Simulation summary

compound  system  theory  remark  result
α-cristobalite SiO2(101) with 4.9 NH2 per nm²  reaction Mo(CO)6 → Mo(CO)5* + CO, 1.63 nm² cell  ωB97M-V//r²SCAN+rVV10  not checked against measurements; the slab has a lower form; the surface is metastable, as it has a lower form  ΔE, separated reactants → adsorbed products -0.17 eV; ΔE_r for non-interacting reactants going to non-interacting products -0.07 eV; energy of desorption of the volatile product 0.09 eV
TiN(100) (clean surface)  reaction [C2H5S]* + Mo(CO)6 → [C2H5S]Mo(CO)5* + CO at a full inhibitor layer of ethanethiol (bound by EtSH → C2H5S* + ½ H2; 5.0 per nm²), less one molecule per cell,, lateral cell area: 1.78 nm²  rev-vdW-DF2//r²SCAN+rVV10  not checked against measurements; other bonds change too  ΔE, separated reactants → adsorbed products 0.22 eV; ΔE_r for non-interacting reactants going to non-interacting products -0.20 eV
amorphous HfO2 film surface with an areal OH density of 6.7/nm²  reaction O-H* + Hf(NMe2)4 → O-Hf(NMe2)3* + HNMe2 (Hf(NMe2)4 = tetrakis(dimethylamido)hafnium) at a full inhibitor layer of (dimethylamino)dimethyl(3,3,3-trifluoropropyl)silane (bound by SiMe2(C2H4CF3)(NMe2) + H* → SiC5H10F3* + C2H7N; 1.7 per nm²), lateral cell area: 1.19 nm²  rev-vdW-DF2//r²SCAN+rVV10  not checked against measurements; a surface atom is drawn up, over an unknown barrier; one patch of a glass that a learned potential made  ΔE, separated reactants → adsorbed products -0.48 eV; ΔE_r for non-interacting reactants going to non-interacting products -0.28 eV